First-principles data

Ge2BiSbS5 (space group #8) by r²SCAN -> mean distance between the S site and its first-shell neighbors 2.819 Å
Ta2Pd3Ru3Si4 (tantalum palladium ruthenium silicide) (space group #139) by HSE -> computed Eg 0.00 eV
CdAlSbSe (space group R3m), -3% biaxial strain in the (0001) plane, other dimensions held by MS2 -> computed Eg 0.96 eV
intermetallic RuGa2 (space group #70), P = 3 GPa by revPBE0 -> computed Eg 1.26 eV; vs lab value: RuGa2 (Fddd) at ambient pressure: band gap = 0.42 eV
Sb2Se2Te (space group #160), ε_[1-100] = +2.4%, uniaxial by rVV10 -> min. optical phonon freq. at Γ (imag. as negative) 39.77 1/cm
LaTaN2Se (space group #99) by PET-OMat-S (machine-learned potential) -> arithmetic mean of the Voigt and Reuss shear moduli 41.40 GPa, VRH Young's modulus 109.6 GPa, elastic constant C11 197.1 GPa, elastic constant C12 93.01 GPa, elastic constant C13 67.33 GPa, elastic constant C33 121.1 GPa
LiSi2P3 (space group #44) by GGA-PBEsol (remark: doubtful: differences from other cells or methods may come from unequal k-meshes, smearings or other settings; without LO-TO splitting) -> maximum zone-center phonon frequency (no LO-TO splitting) 519 1/cm
SrCaNBr (space group #186) by r²SCAN -> E_form -1.61 eV per atom
Hf3Ti2In (space group Cmmm), at 3 GPa by WC -> computed Eg 0.00 eV
intermetallic TiNbRu3Ga (space group #38), ε_[001] = -3%, uniaxial by r²SCAN -> maximum first-shell bond length around niobium 3.142 Å, avg. transverse strain εT 0.986 %
intermetallic HfCu4ZnAl2 (space group #123) by GGA-PBEsol (remark: without LO-TO splitting) -> maximum zone-center phonon frequency (no LO-TO splitting) 300 1/cm
intermetallic Pt2CdGa (space group #123) by PET-OMat-S (machine-learned potential) (remark: without LO-TO splitting) -> maximum zone-center phonon frequency (no LO-TO splitting) 202 1/cm
intermetallic LaLuZrGa2 (space group #119) by r²SCAN -> lattice parameter along the a axis 4.474 Å, length of lattice vector c 12.43 Å, density 7.268 g/cm^3, average nearest-neighbor distance 2.848 Å, shortest Lu nearest-neighbour distance 2.903 Å, maximum first-shell bond length around lutetium 3.164 Å
intermetallic MnAu2Ga (space group #225), +2.4% [110] uniaxial strain, lateral dimensions fixed by SCAN+rVV10 -> near-Fermi-level density of states (DOS, window half-width ≈ 0.2 eV) 0.360 states/eV per atom, Fermi-surface average of vF 9.533 10⁵ m/s, spin polarization ratio near the Fermi energy -19.28 %, max. atomic spin moment ms 4.152 Bohr magnetons
In3AlN2SbP (space group Cm) by r²SCAN -> bulk modulus B 83 GPa
SnSi4O9 (space group #5) by AK13 (remark: doubtful) -> harmonic average of the effective mass of holes over crystal directions 3.391 m_0
Mn2NiPt9 (space group P-3m1), +2.4% biaxial strain in the (0001) plane, other dimensions held by WC -> near-Fermi-level density of states (DOS, window half-width ≈ 0.4 eV) 1.129 states/eV per atom, spin polarization ratio near the Fermi energy -1.82 %, max. atomic spin moment ms 3.781 Bohr magnetons
HfTa2WC4 (hafnium tantalum tungsten carbide) (space group #25) by GGA-PBEsol -> V/N 11.0 Å³ per atom
Sc4AsSe3 (space group #65) by HSE -> bulk modulus B 87 GPa
intermetallic CaYZn (space group #107) by SevenNet-l3i5 (machine-learned potential) -> E_form -0.18 eV per atom
Ti4VMo3C4 (titanium vanadium molybdenum carbide) (space group #160) by r²SCAN -> density 6.407 g/cm^3, average nearest-neighbor distance 2.073 Å, lattice parameter along the a axis 5.909 Å, length of lattice vector c 14.87 Å, ⟨dNN⟩ (V site, 3-fold coordination) 2.018 Å
CaCdPH (space group #186) by r²SCAN (remark: without LO-TO splitting) -> maximum zone-center phonon frequency (no LO-TO splitting) 1356 1/cm
intermetallic Fe3GaAl2 (space group #123), (001) biaxial strain, ε = -3.6% by AM05 -> near-Fermi-level density of states (DOS, window half-width ≈ 0.2 eV) 1.109 states/eV per atom, spin polarization ratio near the Fermi energy -70.88 %, max. atomic spin moment ms 0.781 Bohr magnetons, E_strained − E_unstrained 21.84 meV per atom, mean biaxial stress (tension positive) -10.56 GPa
RuPt3Ni2 (space group P3m1) by optB88-vdW -> magnetic moment per atom 0.29 μB/atom
Cs2KMoBr3F3 (space group #42) by PBEsol+SOC -> magnetic moment per atom 0.30 μB/atom
BaSrTe2 (barium strontium telluride) (space group #123), ε_[001] = -2%, uniaxial by PET-OMat-S (machine-learned potential) -> V/N 40.8 Å³ per atom
Ag2PS3 (space group #44), cell parameters taken from Ag2AsS3 by GGA-PBEsol -> average nearest-neighbor distance 2.288 Å, ⟨dNN⟩ (P site, 4-fold coordination) 2.231 Å
Tl3InH4S4 (space group P1) by SOGGA -> effective mass of electrons 0.28 m_0
NaBiF4 (sodium bismuth fluoride) (space group #141) by HSE12s -> computed minimum direct band gap 6.443 eV, arithmetic mean of the Voigt and Reuss shear moduli 25.34 GPa, VRH Young's modulus 67.32 GPa, elastic constant C11 112.4 GPa, elastic constant C12 31.59 GPa, elastic constant C13 40.34 GPa
La2AsTe (space group P4/mmm) by GGA-PBEsol -> V/N 30.6 Å³ per atom
In4AlSb5 (indium aluminum antimonide) (space group #119) by WC (remark: doubtful: it includes the strain energy of another functional's geometry) -> E_form -0.08 eV per atom
Pb7SnSe8 (lead tin selenide) (space group #225) by PET-OMat-S (machine-learned potential) -> E_form -0.55 eV per atom